With r²SCAN, we obtain for Au2Cd2La (No. 139) a density ρ of 10.72 g/cc, a ⟨dNN⟩ of 2.895 Å, a length of lattice vector a of 4.222 Å, a c-axis lattice parameter of 13.17 Å and a mean distance between the cadmium site and the 8 closest atoms of 2.920 Å.
Calculations on AuCuLaSn2 (No. 119) with r²SCAN yield a density ρ of 9.094 g/cc, a ⟨dNN⟩ of 2.841 Å, a length of lattice vector a of 4.555 Å, a c-axis lattice parameter of 11.21 Å and a mean distance between the tin site and the 5 closest atoms of 2.700 Å.
With GGA-PBEsol, we obtain for InSSbTe2 (No. 8) a density ρ of 6.248 g/cc, a ⟨dNN⟩ of 2.766 Å, a length of lattice vector a of 18.68 Å, a unit-cell parameter b of 4.211 Å, a c-axis lattice parameter of 7.134 Å and a lattice angle β of the conventional cell of 97.20 degrees.
With r²SCAN+D3(BJ), we obtain for ordered As2Se0.25S1.25Te1.5 (No. 6) a density ρ of 5.261 g/cc, a ⟨dNN⟩ of 2.502 Å, a length of lattice vector a of 6.852 Å, a unit-cell parameter b of 3.847 Å, a c-axis lattice parameter of 19.41 Å and a lattice angle β of the conventional cell of 98.28 degrees.
Calculations on Ga2Al5P7 (R3m) with r²SCAN yield a density ρ of 2.853 g/cc, a ⟨dNN⟩ of 2.366 Å, a length of lattice vector a of 3.866 Å, a c-axis lattice parameter of 66.26 Å and a mean distance between the phosphorus site and the 4 closest atoms of 2.367 Å.
Calculations on ScB3N4 (P-43m) with HSE yield a density ρ of 3.586 g/cc, a ⟨dNN⟩ of 1.688 Å, a length of lattice vector a of 3.953 Å and a mean distance between the boron site and the 4 closest atoms of 1.655 Å.
Calculations on AgNi4Se8 (No. 216) with GGA-PBEsol yield a density ρ of 6.339 g/cc, a ⟨dNN⟩ of 2.382 Å, a length of lattice vector a of 10.07 Å and a mean distance between the silver site and the 4 closest atoms of 2.480 Å.
Calculations on Co5MoNb6 (No. 71) with r²SCAN yield a density ρ of 8.754 g/cc, a ⟨dNN⟩ of 2.672 Å, a length of lattice vector a of 4.400 Å, a unit-cell parameter b of 6.202 Å, a c-axis lattice parameter of 13.18 Å and a mean distance between the niobium site and the 14 closest atoms of 2.869 Å.
Calculations on CoFe2Ni3Re4 (No. 99) with GGA-PBEsol yield a density ρ of 14.89 g/cc, a ⟨dNN⟩ of 2.493 Å, a length of lattice vector a of 3.047 Å, a c-axis lattice parameter of 13.11 Å and a mean distance between the cobalt site and the 14 closest atoms of 2.642 Å.
Experimentally, CaNb2O6 (Pbcn) has a density of 4.76 g/cm³ (from XRD lattice parameters). Calculations on CaNb2O6 (No. 123) with HSE yield a density ρ of 4.481 g/cc, a ⟨dNN⟩ of 2.026 Å, a length of lattice vector a of 3.894 Å, a c-axis lattice parameter of 7.867 Å and a mean distance between the niobium site and the 6 closest atoms of 1.964 Å.
With r²SCAN, we obtain for SSc6 (No. 162) a density ρ of 3.005 g/cc, a ⟨dNN⟩ of 2.492 Å, a length of lattice vector a of 5.925 Å, a c-axis lattice parameter of 5.485 Å and a mean distance between the sulfur site and the 6 closest atoms of 2.492 Å.
With r²SCAN, we obtain for LuAgPb (P63mc) a density ρ of 11.32 g/cc, a ⟨dNN⟩ of 2.901 Å, a length of lattice vector a of 4.733 Å, a c-axis lattice parameter of 7.413 Å and a mean distance between the silver site and the 7 closest atoms of 2.933 Å.
With HSE, we obtain for TlSbSeTe (R3m) a density ρ of 7.029 g/cc, a ⟨dNN⟩ of 3.017 Å, a length of lattice vector a of 4.299 Å, a c-axis lattice parameter of 23.59 Å and a mean distance between the thallium site and the 6 closest atoms of 3.378 Å.
With GGA-PBEsol, we obtain for CaCd2O4Sn (No. 6) a density ρ of 5.590 g/cc and a ⟨dNN⟩ of 2.152 Å.
With GGA-PBEsol, we obtain for GeMnMo (No. 189) a density ρ of 9.170 g/cc, a ⟨dNN⟩ of 2.454 Å, a length of lattice vector a of 6.480 Å, a c-axis lattice parameter of 3.339 Å and a mean distance between the molybdenum site and the 11 closest atoms of 2.710 Å.
With r²SCAN, we obtain for Au8Hf3Ta (No. 71) a density ρ of 17.68 g/cc, a ⟨dNN⟩ of 2.732 Å, a length of lattice vector a of 4.663 Å, a unit-cell parameter b of 8.099 Å, a c-axis lattice parameter of 11.40 Å and a mean distance between the hafnium site and the 14 closest atoms of 3.028 Å.
With r²SCAN, we obtain for Sc2AsS (R-3m) a density ρ of 4.273 g/cc, a ⟨dNN⟩ of 2.672 Å, a length of lattice vector a of 3.783 Å, a c-axis lattice parameter of 18.52 Å and a mean distance between the arsenic site and the 6 closest atoms of 2.679 Å.
With r²SCAN, we obtain for W2S2TeSe (Imm2) a density ρ of 8.327 g/cc, a ⟨dNN⟩ of 2.487 Å, a length of lattice vector a of 6.919 Å, a unit-cell parameter b of 7.243 Å, a c-axis lattice parameter of 10.16 Å and a d_avg (W site to first-shell neighbours) of 2.594 Å.
Calculations on AgH6MnNa (No. 216) with GGA-PBEsol yield a density ρ of 4.050 g/cc, a ⟨dNN⟩ of 1.807 Å, a length of lattice vector a of 6.801 Å and a mean distance between the silver site and the 12 closest atoms of 2.405 Å.
With GGA-PBEsol, we obtain for AsGa3Te3 (No. 160) a density ρ of 6.006 g/cc, a ⟨dNN⟩ of 2.840 Å, a length of lattice vector a of 10.01 Å, a c-axis lattice parameter of 6.369 Å and a mean distance between the gallium site and the 14 closest atoms of 3.545 Å.
In experiments on AgLuTe2 (trigonal, CuScS2 type, P3m1), the density is 8.06 g/cm³ (X-ray). Calculations on AgLuTe2 (No. 166) with HSE yield a density ρ of 7.810 g/cc, a ⟨dNN⟩ of 3.052 Å, a length of lattice vector a of 4.330 Å, a c-axis lattice parameter of 21.14 Å and a mean distance between the silver site and the 6 closest atoms of 3.070 Å.
Calculations on BiLaOPt (No. 129) with r²SCAN yield a density ρ of 10.91 g/cc, a ⟨dNN⟩ of 2.583 Å, a length of lattice vector a of 4.429 Å, a c-axis lattice parameter of 8.675 Å and a mean distance between the bismuth site and the 4 closest atoms of 2.710 Å.
With HSE, we obtain for ordered Mg0.2Zn0.8S0.6Se0.4 (No. 44) a density ρ of 4.121 g/cc, a ⟨dNN⟩ of 2.394 Å, a length of lattice vector a of 3.938 Å, a unit-cell parameter b of 3.949 Å, a c-axis lattice parameter of 27.98 Å and a mean distance between the magnesium site and the 4 closest atoms of 2.492 Å.
Calculations on F6MgRh (No. 143) with r²SCAN yield a density ρ of 4.141 g/cc, a ⟨dNN⟩ of 1.908 Å, a length of lattice vector a of 4.987 Å and a c-axis lattice parameter of 13.47 Å.
Calculations on Sc2SnTe (No. 122) with r²SCAN yield a density ρ of 3.894 g/cc, a ⟨dNN⟩ of 2.832 Å, a length of lattice vector a of 6.507 Å, a c-axis lattice parameter of 13.54 Å and a mean distance between the scandium site and the 4 closest atoms of 2.857 Å.
Calculations on AlFe2Ge (No. 42) with GGA-PBEsol yield a density ρ of 7.701 g/cc, a ⟨dNN⟩ of 2.426 Å, a length of lattice vector a of 5.675 Å, a unit-cell parameter b of 11.35 Å and a c-axis lattice parameter of 11.32 Å.
With HSE06+D3, we obtain for ordered AlTe0.5Se0.5 (No. 186) a density ρ of 3.796 g/cc, a ⟨dNN⟩ of 2.542 Å, a length of lattice vector a of 3.905 Å, a c-axis lattice parameter of 17.26 Å and a mean distance between the aluminum site and the 4 closest atoms of 2.559 Å.
With GGA-PBEsol, we obtain for La2MnPd3P4 (P-4m2) (remark: not the ground state) a density ρ of 7.456 g/cc, a ⟨dNN⟩ of 2.566 Å, a length of lattice vector a of 4.254 Å, a c-axis lattice parameter of 9.551 Å and a d_avg (Pd site to first-shell neighbours) of 2.420 Å.
With r²SCAN, we obtain for CuGa2PS2 (No. 119) a density ρ of 4.304 g/cc, a ⟨dNN⟩ of 2.311 Å, a length of lattice vector a of 3.779 Å, a c-axis lattice parameter of 16.11 Å and a mean distance between the phosphorus site and the 4 closest atoms of 2.335 Å.
Calculations on BiF9Ni2 (No. 150) with r²SCAN yield a density ρ of 5.376 g/cc, a ⟨dNN⟩ of 1.907 Å, a length of lattice vector a of 4.982 Å, a c-axis lattice parameter of 7.147 Å and a mean distance between the nickel site and the 6 closest atoms of 1.878 Å.
With GGA-PBEsol, we obtain for MgCuSe2 (P-6m2) a density ρ of 4.706 g/cc, a ⟨dNN⟩ of 2.511 Å, a length of lattice vector a of 4.349 Å, a c-axis lattice parameter of 5.296 Å and a mean distance between the copper site and the 5 closest atoms of 2.566 Å.
With GGA-PBEsol, we obtain for AuCu4Ru (No. 47) a density ρ of 12.00 g/cc, a ⟨dNN⟩ of 2.577 Å, a length of lattice vector a of 2.599 Å, a unit-cell parameter b of 3.635 Å, a c-axis lattice parameter of 8.087 Å and a mean distance between the ruthenium site and the 12 closest atoms of 2.596 Å.